First-principles data

K2RuBr6 in C2/m, neutral bromine-site vacancy (V_Br) (2-fold site), 36-atom supercell | PBEsol | density of states within about 0.4 eV of the Fermi level 0.494 states/eV per atom | spin polarisation near the Fermi level -67.58 % | net spin moment of the cell 7 μB | largest spin moment on one atom 1.195 μB
ScBiSb2Se6 in Cm, two-dimensional (2D) nanosheet, 2L | HSE06+D3 | calculated band gap 0.83 eV
Mg2RhAl3 in R-3m, ruthenium substituting for rhodium (Ru_Rh), substituted fraction x = 1/4 | optB86b-vdW (remark: doubtful: it includes the strain energy of another functional's geometry) | substitution energy 0.58 eV
rhombohedral BaTiO3 in R3m, platinum substituting for titanium (Pt_Ti), substituted fraction x = 1/9 | r²SCAN+D3(BJ)-ATM | calculated widest gap near the Fermi level 2.341 eV | calculated gap between filled and empty levels 2.341 eV [lab value: undoped BaTiO3 (tetragonal perovskite): band gap 3.2 eV (approximate value)]
Sc4PSe2S in P2/m, neutral antisite phosphorus on the selenium sublattice (P_Se) (site 1 of 2), vs. pure elements, 32 atoms/cell | PBEsol | formation energy 0.21 eV
NiMoO4 (110) in Cmcm, slab thickness = 9.4 Å | HISS | calculated band gap 3.89 eV [lab value: bulk NiMoO4 (C2/m): band gap 2.2 eV]
CdSn2I6 in C2/m | r²SCAN+D3(BJ)-ATM | volume 40.1 Å³ per atom
FePd3Cu in Cmcm, (100) surface, 3.9 Å film | HISS (remark: doubtful) | spin polarisation near the Fermi level 0.87 %
Hf3C in P6_322 | SevenNet-l3i5 (machine-learned potential) | volume 18.0 Å³ per atom
MoPt3Cu2 (101) in P4/mmm, slab thickness = 5.3 Å | r²SCAN+SOC | calculated band gap 0.00 eV
V5BGe3 in P6_3/mcm, titanium substituting for vanadium (Ti_V) (8-fold site), substituted fraction x = 1/20 | SCAN+rVV10 | density of states within about 0.4 eV of the Fermi level 0.651 states/eV per atom
Mo3VSe7Te in P3m1, sulfur substituting for selenium (S_Se) (site 4 of 7), substituted fraction x = 1/21 | rVV10 | density of states within about 0.4 eV of the Fermi level 0.240 states/eV per atom | spin polarisation near the Fermi level -20.85 % | net spin moment of the cell 2.728 μB | largest spin moment on one atom 0.874 μB